Calculations on Co3ZrHf2 (space group P4/mmm) with r2SCAN yield a size of the spin moment per hafnium atom with spin-orbit interaction included of 0.19 μB, a size of the spin moment per zirconium atom with spin-orbit interaction included of 0.21 μB, a size of the spin moment per cobalt atom with spin-orbit interaction included of 1.47 μB and a total spin magnetization with SOC of 2.93 μB per formula unit.
With r2SCAN+rVV10, we obtain for Ag2BaSiSe2S2 (space group C2) an average Ag Bader charge of 0.34 e, an average Ba Bader charge of 1.50 e, an average Si Bader charge of 2.48 e, an average Se Bader charge of -1.09 e and an average S Bader charge of -1.25 e.